Calculated properties

Compound; Symmetry; Case; Method; Energy relative to the P63/mmc structure [meV/atom]
hexagonal BN; P6₃/mmc, #194; initially NiAs-type; rev-vdW-DF2; 1763